formula & symmetry & system & theory & surface formation energy [J m⁻²] \\
\hline
Pd₄Sc₃Y₂Si₆(001) surface & No. 71 & - & r²SCAN & 1.6 \\
Ag16ScAl15Se8S24 & P1 & (1-32) surface & r²SCAN & 0.5 \\
CdZnSn2As4 & I-4 & (110) surface & r2SCAN+rVV10 & 0.7 \\
thallium(I) orthoborate(101̄1) surface & No. 176 & - & r²SCAN & 0.2 \\
NbTi₂Ge₂(221) surface & No. 127 & - & r²SCAN & 1.9 \\
Sc₅As₄Se(010) surface & No. 71 & - & r2SCAN+rVV10 & 0.9 \\
rock-salt SrTe & Fm-3m & (100) surface & r²SCAN & 0.3 \\
Ti4Zn2N & Fd-3m & (311) surface & r2SCAN+rVV10 & 2.4 \\